First-principles data

DFT-r2SCAN gives BaCoTe2O8 (C2/m) a computed band gap of 0.5 eV.
DFT-HSE06 predicts that Al4SiN2S (Fmm2) has a computed band gap of 0.0 eV.
N12 gives BaCrO7P2 (P-1) a computed band gap of 1.1 eV.
DFT-PBEsol gives a (001) thin film of La5RuTe4 (~10 Å thick, indexed on the ordered crystal's axes, outermost Ru replaced by Ir) a computed band gap of 0.0 eV.
BEEF-vdW gives the (100) surface of CoSiY (P4/nmm) (9.8 Å thick film) a computed band gap of 0.0 eV.
DFT-HSE06 predicts that the (001) surface of Au6Hf2Ru (C2/m) (6.2 Å thick film) has a computed band gap of 0.0 eV.
DFT-HSE06 predicts that ordered GeSe0.5Te0.5 (Cm) has a computed band gap of 0.8 eV.
DFT-HSE06 gives the (100) surface of TiPt8 (I4/mmm) (4.1 Å film) a computed band gap of 0.0 eV.